Calculated properties

Compound; Space group; System; Method; Remark; Result; experiment
Rh₃YO₆; P2₁2₁2₁, #19; -; DFT-r2SCAN; -; incompressibility 207 GPa; -
ordered Ga₀.₅Al₀.₅P₆N₁₁; Pm, #6; H interstitial; the study of a defect in DD-RSH-CAM (with r2SCAN+rVV10's lattice and size correction); -; "interstitial H donor level below the CBM (DD-RSH-CAM) 0.76 eV; defect acceptor ionization energy E_A − E_V from DD-RSH-CAM 3.25 eV; DD-RSH-CAM depth of the defect's deepest level from the nearer band edge 0.76 eV; E_f(H_i⁺) at the VBM (DD-RSH-CAM, relative to H₂ gas) -1.58 eV"; -
W₂B₃; P6₃/mmc, #194; -; DFT-r2SCAN; -; calculated VBM–CBM gap 0.00 eV; -
Zn₄GeS₆(110) surface; I4̄2d, #122; -; DFT-r2SCAN; -; ionization energy 6.42 eV; -
SiO₂; I222, #23; -; r2SCAN+rVV10; -; "mass per unit volume 1.79 g cm⁻³; decomposition energy ΔE_d (compound minus competing phases) 43 meV atom⁻¹; cohesive energy per atom 6.52 eV/atom"; "SiO2 (α): density = 2.6 g/cm³; SiO2 (α-tridymite): cohesive energy = 6.3675 eV per atom (0 K)"
MgAg₂GeO₄; C2/m, #12; -; DFT-r2SCAN; -; "modulus of elasticity in shear 48 GPa; tensile modulus 129 GPa"; -
Al₂PtOsLa₂(021) surface; Pmc2₁, #26; -; DFT-r2SCAN; -; γ_surf 1.13 J m⁻²; -
Nb₂AsSe₂(0001) surface; P6₃/mmc, #194; -; DFT-r2SCAN; -; γ_surf 0.07 J m⁻²; -
InAsO₄; P2₁/c, #14; -; r2SCAN+rVV10; -; magnetic moment per atom 0.00 μ_B/atom; -
ordered Mg₀.₅Zn₀.₅As; P2₁2₁2₁, #19; -; r2SCAN+rVV10; -; incompressibility 60 GPa; -
Si5Se2S8; Ibam; -; r2SCAN+rVV10; -; ΔE_f -0.69 eV/atom; -
Ni6Sn5; C2/c; -; DFT-r2SCAN; -; "mass per unit volume 8.90 g cm⁻³; decomposition energy ΔE_d (compound minus competing phases) -14 meV atom⁻¹; cohesive energy per atom 4.25 eV/atom; DOS(E_F) 0.51 per eV per atom"; -
SnO; Pca2₁, #29; -; DFT-r2SCAN; with spin-orbit coupling; decomposition energy ΔE_d (compound minus competing phases) 51 meV atom⁻¹; -
AlZn₄Cd₁₁PTe₁₅; Cm, #8; -; HSEsol; -; ΔE_f -0.52 eV/atom; -
HfSc₃N; P6₃/mmc, #194; -; DFT-r2SCAN; -; "modulus of elasticity in shear 49 GPa; tensile modulus 126 GPa"; -
CoAlTe3; R3m; -; r2SCAN+rVV10; -; ΔE_f -0.25 eV/atom; -
CaSnTe2; P4/mmm; (110) surface; r2SCAN+rVV10; -; γ_surf 0.41 J m⁻²; -
Ni2Ge; P-62m; -; DFT-PBEsol; -; incompressibility 193 GPa; -
TmLaP₂S₂; Pnma, #62; -; r2SCAN+rVV10; -; incompressibility 84 GPa; -
GaInMgTe₄; I4̄, #82; -; DFT-HSE06; -; calculated VBM–CBM gap 2.14 eV; -
Be₂Pt₃Th; P6/mmm, #191; neutral Pt vacancy; DFT-PBEsol; -; change in total supercell magnetisation on introducing a vacancy 0.00 μB; -
Ti₂YCeLa₂O₁₀; Pm, #6; -; DFT-HSE06; -; calculated VBM–CBM gap 2.31 eV; -
LaY2Al5O12; I41/acd; -; DFT-r2SCAN; -; incompressibility 181 GPa; -
ordered Mg₀.₂₅Cd₀.₂₅Zn₀.₅Se; I4̄, #82; -; DFT-HSE06; -; calculated VBM–CBM gap 2.42 eV; -